Formula & Symmetry & Functional & Result \\
\hline
Zr7N8 & P-1, #2 & DFT (PBEsol) & E_surf for the lowest-energy termination of the most easily formed face 1.44 J/m²; WF of the most easily formed facet in its most stable termination 2.57 eV \\
TiMoC2 & R-3m, #166 & r2SCAN meta-GGA & E_surf for the lowest-energy termination of the most easily formed face 1.43 J/m²; WF of the most easily formed facet in its most stable termination 3.88 eV \\
ScPt2Si & Cmcm & r2SCAN meta-GGA & E_surf for the lowest-energy termination of the most easily formed face 1.59 J/m²; WF of the most easily formed facet in its most stable termination 4.38 eV \\
Sc2ZrN3 & Immm & r2SCAN meta-GGA & E_surf for the lowest-energy termination of the most easily formed face 1.47 J/m²; WF of the most easily formed facet in its most stable termination 2.09 eV \\
Zr2RhGe2 & C2/m, #12 & r2SCAN meta-GGA & E_surf for the lowest-energy termination of the most easily formed face 1.22 J/m²; WF of the most easily formed facet in its most stable termination 4.42 eV \\
Sc2BiP & P63/mmc, #194 & r2SCAN meta-GGA & E_surf for the lowest-energy termination of the most easily formed face 0.82 J/m²; WF of the most easily formed facet in its most stable termination 4.51 eV \\
La3Zn2Sn2 & Immm, #71 & DFT (PBEsol) & E_surf for the lowest-energy termination of the most easily formed face 0.62 J/m²; WF of the most easily formed facet in its most stable termination 2.47 eV \\
Sc5TiN6 & C2/m, #12 & r2SCAN meta-GGA & E_surf for the lowest-energy termination of the most easily formed face 1.38 J/m²; WF of the most easily formed facet in its most stable termination 2.55 eV \\
Sc2Zr2N3 & C2/m, #12 & r2SCAN meta-GGA & E_surf for the lowest-energy termination of the most easily formed face 1.43 J/m²; WF of the most easily formed facet in its most stable termination 2.90 eV \\
ScZr3 & P63/mmc, #194 & r2SCAN meta-GGA & E_surf for the lowest-energy termination of the most easily formed face 1.40 J/m²; WF of the most easily formed facet in its most stable termination 3.86 eV \\
Sc5Zr4N10 & C2/m & r2SCAN meta-GGA & E_surf for the lowest-energy termination of the most easily formed face 1.31 J/m²; WF of the most easily formed facet in its most stable termination 2.84 eV \\
Mn2CoAl & F-43m & r2SCAN meta-GGA & E_surf for the lowest-energy termination of the most easily formed face 1.86 J/m²; WF of the most easily formed facet in its most stable termination 4.58 eV \\
ordered Hf0.5Zr0.5 & P-6m2, #187 & r2SCAN meta-GGA & E_surf for the lowest-energy termination of the most easily formed face 1.74 J/m²; WF of the most easily formed facet in its most stable termination 3.11 eV \\
MgZnSi2As4 & I-4 & r2SCAN meta-GGA & E_surf for the lowest-energy termination of the most easily formed face 0.72 J/m² \\
Sc2Ni2Sn & P4/mbm, #127 & r2SCAN meta-GGA & E_surf for the lowest-energy termination of the most easily formed face 1.19 J/m²; WF of the most easily formed facet in its most stable termination 3.51 eV \\
Hf3Zr2Ni2 & C2/c, #15 & r2SCAN meta-GGA & E_surf for the lowest-energy termination of the most easily formed face 1.80 J/m² \\
AlB2-type VB2 & P6/mmm & r2SCAN meta-GGA & E_surf for the lowest-energy termination of the most easily formed face 2.16 J/m²; WF of the most easily formed facet in its most stable termination 4.67 eV \\
Zr9Mo4O3 & P63/mmc & r2SCAN meta-GGA & E_surf for the lowest-energy termination of the most easily formed face 1.84 J/m²; WF of the most easily formed facet in its most stable termination 3.46 eV \\
MnFe6Al5 & Cmmm, #65 & r2SCAN meta-GGA & E_surf for the lowest-energy termination of the most easily formed face 1.49 J/m²; WF of the most easily formed facet in its most stable termination 4.12 eV \\
Hf4CN3 & R-3m, #166 & r2SCAN meta-GGA & E_surf for the lowest-energy termination of the most easily formed face 1.74 J/m²; WF of the most easily formed facet in its most stable termination 2.33 eV \\
Tb2Ni2Al & Immm, #71 & r2SCAN meta-GGA & E_surf for the lowest-energy termination of the most easily formed face 1.05 J/m² \\
titanium aluminium carbide 312 MAX phase & - & r2SCAN meta-GGA & E_surf for the lowest-energy termination of the most easily formed face 1.76 J/m²; WF of the most easily formed facet in its most stable termination 4.33 eV \\
CdI2-type zirconium(IV) telluride & - & r2SCAN+rVV10 & E_surf for the lowest-energy termination of the most easily formed face 0.18 J/m²; WF of the most easily formed facet in its most stable termination 5.04 eV \\
UNi4Zn & F-43m, #216 & r2SCAN+rVV10 & E_surf for the lowest-energy termination of the most easily formed face 1.83 J/m² \\
Ta3Te4 & P63/m & r2SCAN+rVV10 & E_surf for the lowest-energy termination of the most easily formed face 0.24 J/m²; WF of the most easily formed facet in its most stable termination 4.56 eV \\
Hf5C4O & C2/m, #12 & r2SCAN meta-GGA & E_surf for the lowest-energy termination of the most easily formed face 1.78 J/m²; WF of the most easily formed facet in its most stable termination 3.00 eV \\